RPBE ΔSCF on r2SCAN+rVV10 geometries gives a C atom (in C4H12NSi; bonded to 2 H, N and C; one of 2 alike) of the adsorbed product of the step SiH2(NEt2)2 → SiH2(NEt2)* + NEt2* on bare TiN(100) surface (adsorbed at an areal density of 0.86/nm²) (remark: its lab check passed, but had no case like this; the program warned about the relaxation's electronic state; the product may have lower forms; the hole is probably overscreened in this small cell) a BE(C 1s) relative to the Fermi edge with single-line experimental calibration of 287.01 eV.